DFT results

trigonal TaTi2C3 in P-3m1, trigonal, (10-10) slab, 10.7 Å thick film by r2SCAN+SOC -> work function 4.13 eV
orthorhombic In3GaAs3Sb in Pmm2, orthorhombic, arsenic-site silicon (SiAs) (next to 2 Ga and 2 In), 1-in-12 replacement by HSE06 hybrid DFT (remark: doubtful) -> substitution energy 1.65 eV
Bi2Sb2Ga2Te9, antimony-site tin (SnSb) in a sheet, 1-in-4 replacement by HSE06 hybrid DFT -> substitution energy 0.05 eV
Zr4Co3Rh3Ni6 in Fmmm by BEEF-vdW -> net magnetic moment 0.23 μB/atom
Ca2PdAu, (110) thin film, around 10 angstroms thick, outermost calcium swapped out for magnesium by HSE12 -> calculated band gap 0.00 eV
triclinic Ag2AlGaCl2Br6 in P1, triclinic by SOGGA11 -> calculated band gap 3.62 eV
CdIn4P4Se in R3m, (11-20) surface, 6.3 Å film by r2SCAN meta-GGA -> calculated smallest direct gap 1.108 eV
A15 trivanadium silicide, silicon-site molybdenum (Mo_Si), 1-in-8 replacement by r2SCAN meta-GGA -> lattice constant a 4.696 Å, mean distance from the doped site to its 12 nearest neighbours 2.666 Å, change in volume per atom 0.896 %
TbScGe in I4/mmm, (100) surface, 8.4 Å film by DFT (PBEsol) -> density of states within about 0.2 eV of the Fermi level 3.463 states/eV per atom, spin polarisation near the Fermi level -56.63 %, largest spin moment on one atom 5.924 μB
hexagonal Y3Pd2Sn3 in P-62m, hexagonal by r2SCAN meta-GGA -> volume 23.6 Å³/atom
trigonal Ga8N3As4Sb in P3m1, trigonal by DFT (PBEsol) -> density of states within about 0.4 eV of the Fermi level 0.136 states/eV per atom, shear modulus (Hill average) 35.54 GPa, Young's modulus (Hill average) 92.99 GPa, elastic constant C11 119.8 GPa, elastic constant C12 64.51 GPa, elastic constant C13 46.03 GPa
monoclinic Ba2SrSn2Sb4 in C2/m, monoclinic, (010) slab, 5.3 Å thick film by r2SCAN meta-GGA -> electron affinity 3.06 eV
triclinic ZrS2I2 in P-1, triclinic by r2SCAN+D3(BJ) -> volume 30.9 Å³/atom
orthorhombic ScNiP in Pnma, orthorhombic, (100) slab, 9.4 Å thick film by r2SCAN meta-GGA -> calculated band gap 0.00 eV
tetragonal ScBiSe in P4/nmm, tetragonal, (110) slab, 10.8 Å thick film by HSE06 hybrid DFT -> work function 3.55 eV
palmierite-type strontium orthovanadate, strontium-site rhodium (Rh_Sr) (10-fold site), 1-in-6 replacement by r2SCAN meta-GGA -> substitution energy 8.65 eV